Simulation summary

crystal & space group & case & functional & result \\
\hline
HfVS4 & P2/m & - & PBE+D3(BJ) & density of states within about 0.2 eV of the Fermi level 0.462 states/eV per atom; spin polarisation near the Fermi level 87.24 %; largest spin moment on one atom 1.022 μB \\
(010) TiMo surface & Cmmm & 13.9 Å film & DFT-PBEsol & density of states within about 0.2 eV of the Fermi level 1.163 states/eV per atom \\